- HfZrC2 (space group P4/mmm): LDA (remark: doubtful: it includes the strain energy of another functional's geometry) alloy formation enthalpy from the Fm-3m parent compounds ZrC and HfC 6.231 meV per atom